Calculated properties

formula & symmetry & case & functional & remark & E$_{vac}$ − E$_{VBM}$ [eV] \\
\hline
Mg2Al2Se3Te2 & P-3m1 & sheet, 2 layers & HISS & - & 5.92 \\
monoclinic HfO$_{2}$ (110) surface & #14 & t$_{film}$ = 7.2 Å & HSE12 & - & 7.35 \\
MgZn$_{2}$Se$_{3}$ (magnesium zinc selenide) & #119 & (100) face, t$_{film}$ = 4.0 Å & DFT-r2SCAN & - & 6.25 \\
MoSTe & #44 & isolated sheet, layer count 1 & r2SCAN+rVV10 & - & 5.35 \\
MgY$_{2}$F$_{8}$ (magnesium yttrium fluoride) & #12 & (001) face, t$_{film}$ = 4.3 Å & WC & - & 9.23 \\
AgBi$_{2}$S$_{3}$F (010) surface & #11 & t$_{film}$ = 5.9 Å & DFT-HSE06 & - & 5.61 \\
Ca$_{2}$LaSbO$_{6}$ (001) surface & #14 & t$_{film}$ = 12.3 Å & DFT-PBEsol & doubtful: the cells may differ in a second way, such as a distortion that only some of them made, so their differences needn't come from the stated change & 4.33 \\
InSbSe & Pm & sheet, 1 layer & r2SCAN+rVV10 & doubtful & 5.45 \\
In$_{5}$N$_{2}$As$_{2}$Sb (010) surface & #8 & t$_{film}$ = 6.0 Å & DFT-HSE06 & - & 5.33 \\
Fe$_{5}$O$_{8}$ (iron oxide) & - & thin (110)-oriented layer, ~10 Å thick, outermost O replaced by Se & DFT-HSE06 & - & 6.19 \\
Pb$_{2}$Sn$_{4}$S$_{3}$Se$_{3}$ (110) surface & #10 & t$_{film}$ = 7.2 Å & vdW-DF2 & - & 5.20 \\
ScAlO3 perovskite & Pnma & (100) surface, 7.8 Å film & DFT-HSE06 & - & 7.45 \\